First-principles data

Crystal, Space group, Functional, Interband imaginary permittivity ε″ at 3 eV, Interband imaginary permittivity ε″ at 5 eV
Zr3Pd4, R-3, r2SCAN, 14, 11